Computed values

| formula | symmetry | functional | shear modulus [GPa] | Young's modulus [GPa] |
|---|---|---|---|---|
| CaCu5-type ThNi5 | - | r²SCAN | 71 | 187 |
| Pd3Si | Pm-3m | r²SCAN | 67 | 180 |
| YRh4B4 | P42/nmc | r²SCAN | 103 | 270 |
| Fe5Ga2Si | I4/mmm | r²SCAN | 72 | 188 |
| ZnRuO4 | Cmmm | r²SCAN | 70 | 185 |
| Sc2GeTe4 | C2/m | r²SCAN | 24 | 60 |
| Gd2CoSn4 | Amm2 | r²SCAN | 37 | 95 |
| Al2CO (aluminium monoxycarbide) | R-3m | r²SCAN | 137 | 335 |
| AlRu2O6 | P42/mnm | r²SCAN | 117 | 305 |
| TaWO5 | C2/c | r2SCAN+U | 106 | 275 |
| MgTe2O5 | Pbcn | r2SCAN+rVV10 | 42 | 104 |
| Ca2GaGeN | P21/m | r²SCAN | 38 | 94 |
| Ca4Ni2RhC5 | C2/m | r²SCAN | 31 | 83 |
| LaGaSe2 | Pm | r2SCAN+rVV10 | 40 | 100 |
| FeIr | Pm-3m | r²SCAN | 96 | 255 |
| MnFe2Ga3 | Cmmm | r²SCAN | 66 | 169 |
| OsSbTe | P21/c | r²SCAN | 90 | 220 |
| MnFe2Ge3 | Cmmm | r²SCAN | 73 | 178 |
| RbSc5Te8 | C2/m | r²SCAN | 19 | 48 |
| In3GaO6 | Ia-3 | r²SCAN | 72 | 190 |
| Bi17W3O34 | P1 | r2SCAN+U+rVV10 | 30 | 77 |
| Mn3Os5 | Cmmm | r²SCAN | 161 | 402 |
| ScHfSi2 | P21/m | r²SCAN | 83 | 206 |
| Ca2C3 | C2/m | r2SCAN+rVV10 | 46 | 117 |